Calculated properties

crystal  space group  system  functional  result  experiment
Ti8Al4CN3  P-3m1, trigonal  -  r²SCAN, from the optical spectrum  conduction-electron plasma energy 3.21 eV  -
Ag6ZnIn2  Cmcm  (130) surface  r²SCAN  work function Φ 4.16 eV  -
Ba3Co(CN)3  P6_3/m, hexagonal  -  Boltzmann equation in r²SCAN  fraction of the phonon thermal conductivity carried by interband tunneling at room temperature (r2SCAN BTE) 5.77 %; κ_L,max/κ_L,min at room temperature (r2SCAN, BTE) 2.01; lattice thermal conductivity along the least conductive direction at room temperature (BTE, r2SCAN) 2.08 W/(m·K); ⟨Γ/ω⟩ (phonon BTE, r2SCAN, 300 K) 3.01 %; direction-averaged lattice contribution to the thermal conductivity at room temperature from Boltzmann transport theory at the r2SCAN level 2.78 W/(m·K)  -
Al2VO5  Cmcm, orthorhombic  -  r²SCAN  mean atomic volume 10.0 A^3/atom  -
ThOTe  P4/nmm  -  strained cells' levels (r²SCAN, without spin-orbit coupling)  hole deformation potential 4.3 eV  -
spinel Y2CdSe4  Fd-3m  -  r²SCAN+rVV10  K_0 60 GPa  -
ordered Cd0.8Zn0.2Se  R3m, rhombohedral  -  derived from AMSET without the carriers' screening of phonons (r²SCAN's bands fitted to HSE06's, with spin-orbit coupling), and from the phonons' Boltzmann equation (r²SCAN+rVV10)  dimensionless figure of merit at 900 K, optimised over electron concentration, with the phonon thermal conductivity scaled from 300 K 0.355  -
PrRuAl4  Pmma, orthorhombic  -  r²SCAN, from the optical spectrum  conduction-electron plasma energy 3.56 eV  -
B35 CoSn  -  -  r²SCAN  density ρ 8.62 g/cm³; formation energy with respect to competing phases 52 meV per atom; atomisation energy per atom 3.94 eV per atom; Fermi-level density of states 0.51 per eV per atom  -
MgSnO3  Pna2_1, orthorhombic  -  HSE06  computed E_gap 4.12 eV  MgSnO3 (phase not stated): optical gap 3.38 eV (film, direct allowed, spray-deposited from 1:1 Mg:Sn solution, annealed at 500 C, Tauc plot)
CaGa2SnAs4  I-42m, tetragonal  -  r²SCAN+rVV10  magnetic moment per atom 0.00 μB/atom  -
Ba2Zn7F18  P-1, triclinic  -  r²SCAN  aa component of the lattice thermal conductivity tensor at room temperature (BTE with r2SCAN force constants) 1.79 W/(m·K); κ_ph(300 K) parallel to b from the Peierls–Boltzmann equation at the r²SCAN level 1.89 W/(m·K); lattice thermal conductivity κ_L in the c direction at room temperature from the phonon BTE with the r2SCAN functional 1.83 W/(m·K); phonon MFP at 50% of cumulative κ_L at room temperature from the Boltzmann transport equation with r2SCAN 17.5 nm; isotopically pure average lattice thermal conductivity at room temperature (r2SCAN, BTE) 1.84 W/(m·K); four-phonon scattering fraction for heat-carrying modes at room temperature from the Boltzmann transport equation with r2SCAN 7.0 %  -